Calculated properties

compound  symmetry  case  functional  minimum surface energy over (001) terminations at the highest allowed holmium chemical potential [J m-2]
Ho3Pt2  R-3  face: (0 0 1), rich: Ho  r²SCAN  1.03